DFT results

hexagonal SnC in P6_3mc, No. 186, B at the C position (site 2 of 3), substituted fraction x = 1/24 | r2SCAN+D3(BJ) (remark: doubtful) | net spin magnetization integrated over the cell 0.366 μ_B | largest atomic spin magnetic moment 0.067 μ_B
rhombohedral NiO8Cl2 in R-3, No. 148, atomically thin sheet, 1L | rev-vdW-DF2 | electron affinity (EA) 6.64 eV